Simulation summary

formula; symmetry; theory; result
Li7CuFe2O10; P-1; r2SCAN+U; volume 8.3 Å³/atom
Sr2MnRuO6; P4/mcc; r2SCAN+U; energy of formation -2.34 eV/atom
RbInTeSe; Imm2; r2SCAN+rVV10; energy of formation -0.95 eV/atom
Li2ZnB2O5; Cm, no. 8; DFT-r2SCAN; volume 10.0 Å³/atom